r²SCAN gives InNi₂Y₂ (Cmmm, orthorhombic) a cell volume per atom of 20.3 Å³/atom.
r²SCAN gives Ga₂O₄Sr (P2₁/c, monoclinic) a position of the hole polaron level relative to the valence band edge of 2.88 eV and a hole self-trapping energy of 1.203 eV.
r²SCAN predicts that Mn4Fe3Al (Fmmm) has a magnetic moment of 0.57 μ_B/atom.
r²SCAN predicts that B₂CoIr₅Sc₂ (110) (P4/mbm, tetragonal) (alternative termination, non-spin-polarized) has a surface energy per unit area of 2.52 J m-2.